Calculated properties

Task: estimate the r²SCAN+rVV10 with HSE06 band edges result for a native N interstitial (N_i) in hexagonal antiperovskite Ba3SbN (in the growth regime where the defect forms most readily).
Answer: formation energy with Fermi level at valence band top (charge +3) 0.60 eV, formation energy with Fermi level at valence band top (charge +2) 0.39 eV, formation energy with Fermi level at valence band top (charge +1) 0.65 eV, formation energy with Fermi level at valence band top (charge 0) 1.21 eV and formation energy with Fermi level at valence band top (charge -1) 2.03 eV

Task: estimate the r²SCAN with spin–orbit coupling result for NiCu (space group C2/m).
Answer: magnetic anisotropy constant 0.24 MJ/m³ and magnetic anisotropy energy 0.033 meV per magnetic atom

Task: estimate the HSE result for a missing Zn atom (VZn) in Y2ZnS4 (space group Pnma).
Answer: transition level above valence band (+4/+2) 0.19 eV

Task: estimate the r²SCAN result for NbV4Ru5 (space group P4/mmm).
Answer: energy above hull 23 meV/atom

Q: What does r²SCAN give for gold-197 Mössbauer spectra of DyAu3Al7 (space group R-3c)?
A: The quadrupole splitting (Au) is -0.72 mm/s, the field gradient Vzz (Au) is -6.04 ×10²¹ V/m² and the field gradient's asymmetry (Au) is 0.86.

Task: estimate the r²SCAN+rVV10 result for GaIrS3 (space group P21/m).
Answer: field gradient Vzz (Ir) 11.1 ×10²¹ V/m², field gradient's asymmetry (Ir) 0.95, quadrupole coupling size (Ir) 218 MHz and highest NQR line (Ir) 125 MHz

Task: estimate the HSE06 with spin–orbit coupling result for Ti2Pt2GaSb (space group I-42d).
Answer: undoped conductivity over relaxation time (900 K) 0.0036 ×10¹⁸ per Ω m s

Task: estimate the r²SCAN result for Ti12NiIn3 (space group P4/mmm).
Answer: formation energy -0.16 eV per atom

Task: estimate the DD-RSH-CAM result for Hg vacancy in HgCd2Te2Se (space group Cmc21).
Answer: transition level above valence band (+2/0) 0.33 eV

Task: estimate the r²SCAN result for Au2GaBi (space group R-3m).
Answer: field gradient Vzz (Au) 1.10 ×10²¹ V/m², field gradient's asymmetry (Au) 0.00, quadrupole coupling size (Au) 14.5 MHz and highest NQR line (Au) 7.27 MHz

Q: What does r²SCAN+rVV10 give for the 197Au Mössbauer spectrum of Fr2AgAuCl6 (space group I4/mmm)?
A: The quadrupole splitting (Au) is -0.42 mm/s, the field gradient Vzz (Au) is -3.96 ×10²¹ V/m² and the field gradient's asymmetry (Au) is 0.00.

Q: What does r²SCAN with HSE06's shift give for Sb50Te23S27 glass (at.%) (remark: a learned potential made the glass; this method failed a lab check: Tauc gap, between like materials)?
A: The theoretical Tauc gap is 0.702 eV.

Q: What does r²SCAN with spin–orbit coupling give for FeCoNi2 (space group I4/mmm)?
A: The orbital moments (spins along c, Fe) is 0.050 μB and the orbital moments (spins along a, Fe) is 0.051 μB.

Task: estimate the r²SCAN result for YP3O9 (space group Cc).
Answer: rms displacement at 298 K (Y, a) 0.082 Å, rms displacement at 298 K (Y, b) 0.090 Å, rms displacement at 298 K (Y, c) 0.088 Å, rms displacement at 298 K (P, a) 0.090 Å, rms displacement at 298 K (P, b) 0.091 Å and rms displacement at 298 K (P, c) 0.091 Å

Q: What does r²SCAN give for Zr4MnZn3 (space group P4/mmm)?
A: The mean spins with what they induce (Mn) is 1.8 μB.

Task: estimate the r²SCAN result for Na3SbO3 (space group I-43m) (T = 300 K).
Answer: lattice thermal conductivity 3.0 W/(m K), lattice thermal conductivity in 100 nm grains 2.0 W/(m K), lattice thermal diffusivity 1.3 mm²/s and tunnelling percent of conductivity 13

Task: estimate the r²SCAN+rVV10 result for a film of zircon TbVO4 (110) on SiO2 (001) (I-42d).
Answer: work of separation 1.16 J/m² and interface dipole -1.15 eV

Task: estimate the HSE result for TlSn5Br12 (space group C2/m).
Answer: sizes of the largest moments within atomic spheres (Sn) 0.20 μB and sizes of the largest moments within atomic spheres (Br) 0.11 μB

Task: estimate the r²SCAN with spin–orbit coupling result for Ni3Pt4Si (space group I4/mmm).
Answer: orbital moments (spins along c, Pt) 0.050 μB, orbital moments (spins along c, Si) -0.005 μB, orbital moments (spins along [110], Pt) 0.049 μB and orbital moments (spins along [110], Si) -0.006 μB

Task: estimate the HSE result for the H interstitial (H_i) in CuCdGaS3 (space group Cm).
Answer: transition level above valence band (+1/-1) 1.08 eV and transition level below conduction band (+1/-1) 0.33 eV

Task: estimate the r²SCAN with spin–orbit coupling result for Y2CoAu (space group P4/mmm).
Answer: magnetic anisotropy constant -1.00 MJ/m³ and magnetic anisotropy energy -0.53 meV per magnetic atom

Task: estimate the DD-RSH-CAM result for a Cr-for-Cu substitution (CrCu) in Cu2HgSiTe3Se (space group Cm).
Answer: transition level above valence band (+1/0) 0.70 eV and transition level below conduction band (+1/0) 0.19 eV

Task: estimate the r²SCAN result for BaPtZn2 (space group Cmcm).
Answer: field gradient Vzz (Pt) 24.1 ×10²¹ V/m² and field gradient's asymmetry (Pt) 0.48

Q: What does r²SCAN with HSE06 band edges give for interstitial Hf in Ba3Hf2O7 (space group I4/mmm) (in the growth that favours it most)?
A: The formation energy with Fermi level at valence band top (charge +2) is -0.28 eV.